According to r2SCAN with spin–orbit coupling, Zr2Pt2InSb [I-42d, no. 122] has a r2SCAN band gap with spin-orbit coupling of 0.97 eV. At the r2SCAN with spin–orbit coupling level, RaCd2P2 [P-3m1] shows a r2SCAN band gap with spin-orbit coupling of 0.97 eV. According to r2SCAN with spin–orbit coupling, BaCaAsF [P4/nmm, no. 129] has a r2SCAN band gap with spin-orbit coupling of 1.72 eV. In experiments on In2Se3 (α), the band gap is 1.2 eV. At the r2SCAN with spin–orbit coupling level, In2Se3 [R-3, no. 148] shows a r2SCAN band gap with spin-orbit coupling of 0.14 eV. According to r2SCAN with spin–orbit coupling, GaP3O9 [Cc] has a r2SCAN band gap with spin-orbit coupling of 6.01 eV. According to r2SCAN with spin–orbit coupling, C11H13ClN2O2 [P21, no. 4] has a r2SCAN band gap with spin-orbit coupling of 3.47 eV. According to r2SCAN with spin–orbit coupling, Tl2Rh2SnO6 [C2/m, no. 12] has a r2SCAN band gap with spin-orbit coupling of 0.72 eV. According to r2SCAN with spin–orbit coupling, Rb3TlCe2Se6 [C2/m] has a r2SCAN band gap with spin-orbit coupling of 0.50 eV. At the r2SCAN with spin–orbit coupling level, CaZnSnO4 [Imma, no. 74] shows a r2SCAN band gap with spin-orbit coupling of 2.24 eV. At the r2SCAN with spin–orbit coupling level, Ba4O3 [P-43m, no. 215] shows a r2SCAN band gap with spin-orbit coupling of 0.33 eV. According to r2SCAN with spin–orbit coupling, K2PdBrF3 [Amm2] has a r2SCAN band gap with spin-orbit coupling of 1.32 eV. At the r2SCAN with spin–orbit coupling level, K2TiOSe2 [C2/m] shows a r2SCAN band gap with spin-orbit coupling of 2.19 eV.